HSE06-D3(BJ)//r2SCAN+rVV10 with a CCSD(T) cluster correction predicts that the etch step (*O)3Sn(OH) + HF(g) → (*O)3SnF + H2O(g) (HF replacing OH; Sn in place of the reacting Si atom) on α-cristobalite SiO$_2$(101) slab terminated by 4.9 single Si–OH groups per nm² of surface (1.63 nm² slab model) (remark: r2SCAN+rVV10 missed its lab check on barriers; a higher saddle may lie on the way; the saddle covers only a later part of the step; the saddle covers only part of the step) has a ΔE‡_rev (adsorbed products → TS) of 0.13 eV.
r²SCAN gives Si DB with Si_2O backbonding near the Al$_2$O$_3$/Si(001) interface (0.6 Å into the Si from interface 1, the upper (001) face of Si against Al2O3, total charge 0, reaction: Si• + H2O → Si-OH + H) (remark: one path at one site in one model; the released atom ends up bonded, not free; an end point may not be fully relaxed; more than one step, with one saddle converged; not checked against measurements) a reverse barrier of 0.76 eV.